Calculated properties

- beta-trisilicon tetranitride (P6₃/m), B_Si, charge 0, spin 1/2, about Cs symmetry, nucleus: N with 3 Si at 1.74 to 1.75 Å, 2.81 Å from the atom with the most spin, mean of 2 alike: HSE06 ¹⁴N isotropic hyperfine coupling constant 5.79 MHz, dipolar hyperfine coupling T of ¹⁴N (A∥ = A_iso + 2T) 4.88 MHz, e²Qq/h (¹⁴N) -1.52 MHz, η_Q 0.08, Voronoi atomic spin population ρ 0.084 electrons, s-projected spin magnetization within the atom's PAW sphere 0.003 electrons